Calculated properties

Task: estimate the r2SCAN+rVV10 and r2SCAN result for SrSb₂F₁₂ (P1̄).
Answer: dimensionless Fröhlich coupling strength for electrons 5.34, binding energy of the electron polaron 203 meV, electron polaron effective mass 3.5 m_0 and mean LO phonon frequency ωLO 35 meV